LiMnAu2 (Fm-3m), spins tetrahedral by WC -> maximum spin magnetic moment on a single atom 3.856 μB
Ga3Al2P4As (R3m), +1% biaxial strain in the (0001) plane by r²SCAN -> electron effective mass m* 0.36 m_e
CrMn3Ni2 intermetallic (Amm2) by PET-OMAD-S (machine-learned potential) -> mean atomic volume 10.4 Å³/atom
RuP4 (ruthenium phosphide) (C2221) by WC -> hole effective mass m_h* harmonically averaged over directions 0.355 m_e
AuGaSTe (Cc) by r²SCAN -> enthalpy of formation -0.39 eV atom⁻¹
AsBaSb (P21/m), +0.5% uniaxial deformation along [001] by r²SCAN -> lattice parameter a 4.651 angstrom, cell length b 4.336 angstrom, unit cell dimension c 10.01 angstrom, D_calc 5.615 g/cc, average distance from each atom to its closest neighbor 2.958 angstrom, shortest Sb–neighbor distance in the first coordination shell 2.904 angstrom
CoNi4Al5 (P3m1), at 2 GPa by AM05 -> net spin moment 0.11 μ_B/atom
Fe4Ni2GaGe (P-4m2) by MACE-MPA-0 (machine-learned potential) -> mean atomic volume 12.1 Å³/atom
Ti3Rh6In2Sn (Immm) by r²SCAN -> enthalpy of formation -0.78 eV atom⁻¹
Ga2AlAs3 (gallium aluminum arsenide) (F222) by GGA-PBEsol -> D_calc 5.913 g/cc, average distance from each atom to its closest neighbor 2.610 angstrom, lattice parameter a 2.849 angstrom, cell length b 7.156 angstrom, unit cell dimension c 21.55 angstrom, average As-site bond length (6 nearest neighbors) 2.705 angstrom
In4B2P5As (P3m1) by r²SCAN -> D_calc 4.595 g/cc, average distance from each atom to its closest neighbor 2.293 angstrom, lattice parameter a 3.895 angstrom, unit cell dimension c 19.55 angstrom, average B-site bond length (4 nearest neighbors) 2.243 angstrom
Be8HfSc3 (Fmmm) by r2SCAN+SOC -> mean atomic volume 13.6 Å³/atom